Calculated properties

At the r2SCAN meta-GGA level, CuAl2-type NiTa2 (wavelength: 633, thickness: 10) shows a b* component in CIE L*a*b* color space of 7, a C*_ab of 7, a solar-weighted absorptance of a planar surface of 39 %, a daylight transmittance at a film thickness of 10 nm of 19 %, a photon-energy span of the hyperbolic band of 0.00 eV and a polarization contrast in reflectance at 633 nm of 4 points.
At the r2SCAN meta-GGA level, the (01-1) surface of Cr6O11 (space group P-1) shows an E_surf of 1.45 J m⁻².
At the r2SCAN with independent particles and HSE06's gap, at long wavelengths level, Ga8SiO14 (space group Pmc2_1) shows a zero-frequency birefringence at the independent-particle level of 0.025 and an index of refraction n(λ → ∞) at the independent-particle level of 1.73.
According to r2SCAN meta-GGA, the (11-23) surface of ErAl3(BO3)4 (space group R32) has an E_surf of 1.32 J m⁻².
At the r2SCAN, from the Fermi surface level, Bi2Ba2CsO7 (space group I4/mmm) shows a mean plasma energy ħω_p of 2.18 eV.
At the HSE06 hybrid DFT level, Ag2CuAsO4 (space group P1) shows a computed lowest direct bandgap of 1.66 eV, a computed fundamental gap including spin–orbit effects of 1.12 eV, a D_calc of 6.12 g/cm³ and an E_hull (compound itself excluded from the hull) of 93 meV per atom.
According to r2SCAN+rVV10, lead tetraborate (PbB4O7) (space group Pmn2_1) has a bulk modulus B_0 of 165 GPa.
According to r2SCAN+rVV10, B2AsP (space group I-42d) has a ΔH_f of -0.30 eV per atom.